DFT results

We ran SCAN+rVV10 on AgLiMgO2 (space group C2/m, No. 12) (on the lattice of KLiMgO2) and found that its computed band gap is 0.20 eV.
When Ti4InSiC2 (space group P-6m2, No. 187) is calculated with DFT-r2SCAN, the phonon-limited resistivity at 300 K is 22.5 μΩ cm.